We ran r²SCAN on Cu4(NH3)(CN2)2 (space group P63mc) and found that its average QTAIM atomic volume of Cu is 14.3 Å³, its average QTAIM atomic volume of C is 6.3 Å³, its average QTAIM atomic volume of N is 14.0 Å³ and its average QTAIM atomic volume of H is 3.2 Å³.
When RbSnCl2F (space group P21/m) is calculated with r²SCAN+rVV10, the average QTAIM atomic volume of Rb is 26.0 Å³, the average QTAIM atomic volume of Sn is 21.6 Å³, the average QTAIM atomic volume of Cl is 31.6 Å³ and the average QTAIM atomic volume of F is 16.1 Å³.
We ran r²SCAN+rVV10 on U3PbRb4S12 (space group Im-3m) and found that its average QTAIM atomic volume of Rb is 28.3 Å³, its average QTAIM atomic volume of Pb is 21.7 Å³, its average QTAIM atomic volume of U is 17.4 Å³ and its average QTAIM atomic volume of S is 31.5 Å³.
When MnV4O12 (space group P1) is calculated with r²SCAN+U, the average QTAIM atomic volume of Mn is 6.6 Å³, the average QTAIM atomic volume of V is 6.5 Å³ and the average QTAIM atomic volume of O is 12.6 Å³.
When InRh5Y2Ge2 (space group P4/mbm) is calculated with r²SCAN, the average QTAIM atomic volume of Y is 14.3 Å³, the average QTAIM atomic volume of Rh is 19.6 Å³, the average QTAIM atomic volume of In is 17.9 Å³ and the average QTAIM atomic volume of Ge is 13.5 Å³.
We ran r²SCAN on Zn15Mn2Ca2 (space group R-3m) and found that its average QTAIM atomic volume of Ca is 14.0 Å³, its average QTAIM atomic volume of Mn is 14.6 Å³ and its average QTAIM atomic volume of Zn is 16.3 Å³.
We ran r²SCAN+U on ordered Ba0.5Sr0.5NpO3 (space group Cmmm) and found that its average QTAIM atomic volume of Ba is 24.0 Å³, its average QTAIM atomic volume of Sr is 18.8 Å³, its average QTAIM atomic volume of Np is 16.2 Å³ and its average QTAIM atomic volume of O is 15.3 Å³.
We ran r²SCAN on SrCa2MgF8 (space group P2/m) and found that its average QTAIM atomic volume of Sr is 15.6 Å³, its average QTAIM atomic volume of Ca is 11.4 Å³, its average QTAIM atomic volume of Mg is 5.1 Å³ and its average QTAIM atomic volume of F is 14.5 Å³.
When GaNb5Si2 (space group I4/mcm) is calculated with r²SCAN, the average QTAIM atomic volume of Nb is 16.0 Å³, the average QTAIM atomic volume of Ga is 18.1 Å³ and the average QTAIM atomic volume of Si is 16.6 Å³.
We ran r²SCAN on YNbAl (space group P4/nmm) and found that its average QTAIM atomic volume of Y is 18.2 Å³, its average QTAIM atomic volume of Nb is 21.4 Å³ and its average QTAIM atomic volume of Al is 28.6 Å³.
When SrV7O12 (space group C2/m) is calculated with r²SCAN+U, the average QTAIM atomic volume of Sr is 14.4 Å³, the average QTAIM atomic volume of V is 8.0 Å³ and the average QTAIM atomic volume of O is 11.5 Å³.
When Cu3Al14S24 (space group Cm) is calculated with r²SCAN, the average QTAIM atomic volume of Cu is 13.5 Å³, the average QTAIM atomic volume of Al is 4.8 Å³ and the average QTAIM atomic volume of S is 26.2 Å³.